Calculated properties

With PET-OMAD-S (machine-learned potential), we obtain for P2Se5 (space group Fdd2) a formation energy of 0.12 eV per atom.

With PET-MAD-S 1.6 (machine-learned potential), we obtain for a 2D sheet of BiSSbTe2 a formation energy of -0.26 eV per atom.

Calculations on AlAsIn2P2 (space group P3m1) with PBEsol yield a formation energy of -0.28 eV per atom.

With rev-vdW-DF2, we obtain for As2Br2PtZr (space group Pm) a formation energy of -0.74 eV per atom.

With PBEsol, we obtain for BrI2Na3 (space group P4/mmm) a formation energy of -1.35 eV per atom.

With r2SCAN+D3(BJ), we obtain for Al8EuSr (space group Cmmm) (remark: doubtful: it includes the strain energy of another functional's geometry) a formation energy of -0.28 eV per atom.

Calculations on BaCaHf2O6 (space group P4/mmm) with PBE yield a formation energy of -3.32 eV per atom.

Calculations on AsGaInSb (space group Pm) with PBE yield a formation energy of -0.17 eV per atom.

Calculations on ordered Ge0.5Si0.5O2 (space group P-3m1) with r2SCAN yield a formation energy of -2.28 eV per atom.

With r2SCAN, we obtain for MgHg5S3Se3 (space group P3m1) (remark: doubtful: it includes the strain energy of another functional's geometry) a formation energy of -0.44 eV per atom.

Calculations on ordered Hg0.375Zn0.625Te (space group P3m1) with PBE yield a formation energy of -0.33 eV per atom.

With PBE, we obtain for Ca4CI4 (space group I4/mmm) (remark: doubtful: it includes the strain energy of another functional's geometry) a formation energy of -1.00 eV per atom.

Calculations on CaCs5P3Sr (space group I-4m2) with SCAN (remark: doubtful: it includes the strain energy of another functional's geometry) yield a formation energy of -0.60 eV per atom.

With PBEsol, we obtain for ordered MnS0.8Se0.2 (space group Cm) a formation energy of -0.32 eV per atom.

With PET-MAD-S 1.6 (machine-learned potential), we obtain for AlB5N6 (space group P3m1) (remark: doubtful: it includes the strain energy of another functional's geometry) a formation energy of -0.96 eV per atom.

With PBEsol, we obtain for AsBGa2Sb2 (space group I-4m2) a formation energy of 0.35 eV per atom.

Calculations on ordered Hf0.5Zr0.5O (space group P321) with PBEsol yield a formation energy of -2.80 eV per atom.

With PBEsol, we obtain for ordered Sc0.5In0.5N (space group C2/m) a formation energy of -0.90 eV per atom.

Calculations on LaAgTi2O6 (space group P4/mmm) with MACE-MPA-0+D3(BJ) (machine-learned potential) yield a formation energy of -2.93 eV per atom.

Calculations on ordered Mg0.2Zn0.8O (space group I-4m2) with LAK (remark: doubtful: it includes the strain energy of another functional's geometry) yield a formation energy of -2.02 eV per atom.

Calculations on Pd2SSeTe2 (space group P3m1) with r2SCAN+rVV10 (remark: doubtful: it includes the strain energy of another functional's geometry) yield a formation energy of -0.33 eV per atom.

Calculations on moganite (SiO2) (space group C2/c) with PBEsol yield a formation energy of -2.77 eV per atom. Measurements on SiO2 (crII) find a formation enthalpy of -910.7 kJ/mol (298.15 K).

With PBEsol, we obtain for InAuO (space group P4/mmm) a formation energy of 0.01 eV per atom.

With PBE, we obtain for NNb (space group Fm-3m) a formation energy of -0.96 eV per atom. Measurements on NNb (phase not stated) find a formation enthalpy of -236.4 kJ/mol (298.15 K).